Ge6Se7S5 (No. 1)
functional: HSE06
remark: doubtful: it includes the strain energy of another functional's geometry
formation energy referenced to the Fdd2 phases of GeSe2 and GeS2: 5.229 meV atom⁻¹